First-principles data

HSE06 with spin–orbit coupling gives Al0.625Ga0.375As0.875Sb0.125/MgS on GaAs(110) a hole barrier from the first layer into the second of 2.86 eV, a calculated first layer's gap of 1.55 eV and a calculated second layer's gap of 4.53 eV.

DFT-PBEsol predicts that C14 Be₂Cr has a largest atomic moment of 0.97 μB, a magnetisation of 0.00 T, a size of the spin polarisation at Fermi level of 0.00 % and a lead of parallel spins over the best other order of -4 meV per magnetic atom.

DFT-r2SCAN gives the GaN–Al₀.₇Sr₀.₃O₁.₃₅ interface (remark: a learned potential made the glass) an insulator density of 3.34 g/cm³ and an insulator's optical permittivity of 2.69.

r2SCAN+rVV10 with HSE06 band edges gives C(110) (Fd3̄m) with a GeO₂(110) (P4₂/mnm) overlayer a valence offset (film less substrate) of -1.44 eV and a conduction offset (film less substrate) of -2.99 eV.

r2SCAN+rVV10 predicts that ZnSb₂O₆(101) (P4₂/mnm)/Al₂O₃(011̄2) (R3̄c) has a work of separation of 1.54 J/m², a shortest distance across of 1.78 Å and an interface dipole of 0.978 eV.

r2SCAN+rVV10 gives CuAl(001) (C2/m)/NdS(100) (Fm3̄m) a work of separation of 1.63 J/m², a shortest distance across of 2.38 Å and a contact potential of 2.00 eV.

r2SCAN+rVV10 with HSE06 band edges gives Mo₅Ge₃(101) (I4/mcm)/ZnF₂(101) (P4₂/mnm) (remark: this method failed a lab check: a barrier's change between two metals on one substrate) an electron barrier of 1.44 eV and a hole barrier of 4.71 eV.

r2SCAN+rVV10 with HSE06's edges predicts that SnInPd [Fmmm] has a Schottky barrier for electrons against GaN(10−10) by r2SCAN+rVV10 with HSE06's edges of 1.73 eV and a Schottky barrier for holes against GaN(10−10) by r2SCAN+rVV10 with HSE06's edges of 1.52 eV.

r2SCAN+rVV10 with HSE06 band edges predicts that Fd-3m MgAl2O4(100) on Pm-3m SrTiO3(110), fit 3 has a valence offset (film less substrate) of -0.949 eV and a conduction offset (film less substrate) of 2.99 eV.

r2SCAN+rVV10 predicts that WN(101̄0) (P6̄m2)/ZrO₂(110) (P2₁/c) (remark: this method failed a lab check: work of separation) has a work of separation of 1.59 J/m².

r2SCAN+rVV10 gives Co(101̄0) (P6₃/mmc)/PbBrF(001) (P4/nmm), fit 2 a shortest distance across of 2.44 Å and an interface dipole of -0.750 eV.

r2SCAN+rVV10 with HSE06 band edges gives GeTe(112̄0) (R3m) with a KI(110) (Fm3̄m) overlayer a valence offset (film less substrate) of -1.82 eV and a conduction offset (film less substrate) of 2.19 eV.

DFT-r2SCAN gives WTa₃C₃ [R3m] (partner: Cu(111)) a work of adhesion to Cu(111) by r2SCAN of 2.22 J/m² and a wetting ratio with Cu(111) by r2SCAN of 0.71.

r2SCAN+rVV10 with HSE06 band edges predicts that Ni₃B(001) (Pnma)/GaN(101̄0) (P6₃mc) (remark: this method failed a lab check: a barrier's change between two metals on one substrate) has an electron barrier of 0.909 eV and a hole barrier of 2.29 eV.

r2SCAN+rVV10 predicts that the (111) facet of TlSe [Fm3̄m] has a surface energy of 0.4 J/m2.

r2SCAN+rVV10 gives WB₂(0001) (P6₃/mmc)/4H SiC(0001)A a shortest distance across of 2.26 Å.

r2SCAN+rVV10 with HSE06 band edges predicts that BiVO₄(010) (Pbcn) with a NaMgF₃(010) (Pnma) overlayer has a valence offset (film less substrate) of -2.02 eV and a conduction offset (film less substrate) of 4.03 eV.

DFT-r2SCAN predicts that the (011̄5) facet of Sn₂InON₃ [R3̄m] has a surface energy of 1.7 J/m2.

r2SCAN+rVV10 with HSE06 band edges gives I4mm BaSrTi2O6(100) [perovskite (110)] on Fm-3m Li2S(110) a valence offset (film less substrate) of -1.91 eV and a conduction offset (film less substrate) of -2.93 eV.

DFT-HSE06 predicts that HfCa₂GeO₆ [R3] has a calculated band gap of 5.7 eV.

r2SCAN+rVV10 predicts that Ce(001)/β-YF3-structured YF₃(001) has a spacing of 2.06 Å.

r2SCAN+rVV10 gives HfH₂(101) (I4/mmm)/BeS(110) (F4̄3m) a shortest distance across of 1.40 Å and an interface dipole of -0.706 eV.

DFT-r2SCAN gives KLaO2 [P63/mmc] a density of 4.67 g/cm³, an energy above competing phases of 9 meV/atom and a cohesive energy of 5.47 eV/atom. Experimentally, KLaO2 (α-NaFeO2 type, R-3m) has a density of 4.68 g/cm³ (powder, directly measured, not X-ray density).

r2SCAN+rVV10 gives Pt₅Se₄(001) (P2₁/c)/MnAl(201) (P4/mmm) a work of separation of 2.14 J/m², a shortest distance across of 2.40 Å and a contact potential of 1.22 eV.

r2SCAN+rVV10 gives BaMoO₃(100) (Pm3̄m)/GaSb(100) (F4̄3m) a shortest distance across of 2.59 Å and an interface dipole of -1.37 eV.

r2SCAN+rVV10 with HSE06 band edges gives CdZnTe₂(112) (P4̄m2) [zincblende (110)] with a CdSe(110) (F4̄3m) overlayer a valence offset (film less substrate) of -0.820 eV and a conduction offset (film less substrate) of -0.959 eV.

r2SCAN+rVV10 with HSE06 band edges gives Fm-3m GeTe(100) on Pnma Sb2Se3(100) a valence offset (film less substrate) of 1.23 eV and a conduction offset (film less substrate) of 0.172 eV.

DFT-r2SCAN gives Ca4Bi2O9 [R-3c] a volume of 15 Å³/atom.

r2SCAN+rVV10 predicts that CdCl₂(0001) (R3̄m)/PbTi₃O₇(001) (P2₁/m) has a work of separation of 0.369 J/m², a shortest distance across of 2.79 Å and an interface dipole of -0.667 eV.

DFT-r2SCAN predicts that CdPbSrO₄ [Pmc2₁] has a magnetic moment of 0.0 μB/atom.

DFT-r2SCAN predicts that Ti₅B₆ [Cmmm] has a bulk modulus of 226 GPa.

r2SCAN+rVV10 with HSE06 band edges predicts that R-3m RbLuO2(10-14) on I-42d CuAlS2(110) has a valence offset (film less substrate) of -0.426 eV and a conduction offset (film less substrate) of 1.61 eV.